Computed values

InAl3P4 in P-43m, Sn on P's site, an ordered alloy | DD-RSH-CAM | nearest-neighbour Sn–Al distance, charge state -1: 2.55 Å | off-center distance of the Sn dopant, charge state -1: 0.05 Å